First-principles data

crystal; space group; case; theory; electron mobility μe at 300 K along the second-highest-mobility axis (AMSET) [cm² V⁻¹ s⁻¹]; fraction of electron scattering due to polar phonons in the pure crystal at 300 K [%]; inverse electron lifetime due to polar phonons in the impurity-free crystal at 300 K [per ps]; μe (n = 10¹⁹ cm⁻³, 300 K, AMSET) [cm² V⁻¹ s⁻¹]; electrical conductivity at an electron concentration of 10¹⁹ cm⁻³ and 300 K (AMSET) [S/cm]; maximum n-type power factor along the best axis at 300 K (AMSET) [μW/(cm K²)]
Hf3Te2Se4; P31m; temperature: 300, carriers: electrons, doping: 19; r2SCAN meta-GGA; 77; 96; 60.0; 63; 109; 69.3